Crystal  Space group  Case  experimental value  Method  Remark  Result
Co3Si  Pm-3m, No. 221  -  -  MACE-MPA-0 (machine-learned potential)  -  E_form -0.26 eV per atom
(001)-oriented AuPtHf2 surface  P21/m, No. 11  12.6 Å slab  -  r2SCAN  -  average DOS within approximately ±0.2 eV of the Fermi level 0.558 states/eV per atom
ZnHg2Cd3S6  P3m1, No. 156  V_Cd^0 defect (site 3 of 3), 48-atom supercell  -  HSE06  doubtful: the run may have ended in a false, metastable or unconverged electronic or spin state  calculated largest spacing between adjacent energy levels near the Fermi level 1.278 eV; calculated gap between the highest occupied and lowest unoccupied levels 0.000 eV
(10-10)-oriented InZr2 surface  P63/mmc, No. 194  8.7 Å slab  -  r2SCAN+rVV10+SOC  -  average DOS within approximately ±0.2 eV of the Fermi level 1.414 states/eV per atom
(101)-oriented Al4Sc5La surface  P4/mmm, No. 123  13.2 Å slab  -  HISS  doubtful: it includes the strain energy of another functional's geometry  surface energy per unit area 1.43 J/m²
HfNb2Si2  -  (100) film, about 10 Å thick (on the ordered crystal's own axes)  -  PBEsol  -  length of lattice vector a 3.463 angstrom; lattice constant b 6.823 angstrom; average nearest-neighbour interatomic distance 2.550 angstrom; vertical height h between the lowest and highest atoms 8.719 angstrom
Nb3Ta2Ge  Cmmm, No. 65  -  -  PBEsol  -  average DOS within approximately ±0.4 eV of the Fermi level 0.887 states/eV per atom; E_mix (ref. Nb5Ge and Ta5Ge, both Cmmm) -3.187 meV per atom
InPd  Pm-3m, No. 221  Lu_In defect, 1 of 16 replaced  -  r2SCAN  -  average DOS within approximately ±0.4 eV of the Fermi level 0.327 states/eV per atom
Al3InSe10  P1  -  -  HSE06+D3  -  E_mix (ref. In2Se5 and Al2Se5, both Cc) 7.539 meV per atom
RuSrBa2O6  I4/m, No. 87  P_O defect (6-fold site), 1 of 24 replaced  -  PBEsol+DMFT  not the ground state  maximum long-time d-shell magnetic moment in the paramagnetic phase 1.872 μB; maximum short-time (τ = 0) d-shell moment 2.339 μB
MgHf2O5  Cmcm  -  -  PBEsol  -  CBM effective mass 0.48 m_0
Al3CrHf3Ge2  P31m, No. 157  V_Al^0 defect, 27-atom supercell  -  PBEsol  -  average DOS within approximately ±0.4 eV of the Fermi level 0.585 states/eV per atom; spin polarization near the Fermi level -16.08 %; net magnetic moment of the simulation cell (spin only) 1.835 μB; largest single-site spin moment (m_max) 0.962 μB
(101)-oriented Al5Ni2Co3 surface  P4/mmm, No. 123  11.1 Å slab  -  r2SCAN  -  average DOS within approximately ±0.2 eV of the Fermi level 0.423 states/eV per atom; spin polarization near the Fermi level -0.78 %; largest single-site spin moment (m_max) 1.802 μB
MgPb3Sn2Te6  P-1  neutral Te vacancy (next to 3 Pb and 3 Sn), 36-atom cell  -  PBEsol  -  calculated gap between the highest occupied and lowest unoccupied levels 0.117 eV
Ta  Im-3m  (001) surface, 14.8 Å film  Ta (bcc, Im-3m): mean surface energy = 2.8 J/m²  PET-OMAD-S (machine-learned potential)  -  surface energy per unit area 2.76 J/m²
(110)-oriented CuAgY surface  I4mm, No. 107  7.5 Å slab  -  HSE06  doubtful: it includes the strain energy of another functional's geometry  surface energy per unit area 1.00 J/m²
NbRb2Br2I4  C2/m, No. 12  -  -  PBEsol  without LO-TO splitting  highest-frequency Γ mode without LO–TO splitting 235 cm⁻¹
Ruddlesden–Popper Ti2Sr3O7  -  Lu_Sr defect (12-fold site), 1 of 6 replaced  undoped Ti2Sr3O7 (layered perovskite, I4/mmm): band gap = 3.2 eV  optB88-vdW  doubtful  calculated largest spacing between adjacent energy levels near the Fermi level 2.440 eV
BiCu4Au8  C2/m, No. 12  V_Au^0 defect (site 1 of 4), 26-atom simulation cell, with respect to the elemental phases  -  PBEsol  -  ΔEf 0.72 eV
SnIr6Ge2B6  Fmmm, No. 69  -  -  optPBE-vdW  -  average DOS within approximately ±0.4 eV of the Fermi level 0.370 states/eV per atom
orthorhombic perovskite GaYO3  -  Al_Ga defect, 1 of 8 replaced  -  r2SCAN  -  energy of substitution -3.10 eV
(110)-oriented In3NP2 surface  Cmc21, No. 36  3.8 Å slab  -  HSE06  -  VBM depth below vacuum 6.04 eV
A15 SnTa3  -  Ni_Ta defect, 1 of 24 replaced  -  optPBE-vdW  -  average DOS within approximately ±0.4 eV of the Fermi level 0.874 states/eV per atom
Al3NiMn2  P4/mmm, No. 123  -  -  MGGAC  -  net spin moment 0.99 μB/atom